| crystal | space group | theory | remark | result |
|---|---|---|---|---|
| nickel germanide (NiGe) | P2<sub>1</sub>3, No. 198 | WC | doubtful: the average over energy may be far from the value at the Fermi level itself, and can even change the other way | electronic DOS in a window of about ±0.2 eV centered on the Fermi energy 0.418 states/eV per atom |
| ordered Hf<sub>0.5</sub>Zr<sub>1.5</sub>Zn | P4mm, No. 99 | DFT-HSE06 | - | cell volume per atom 20 Å³ per atom |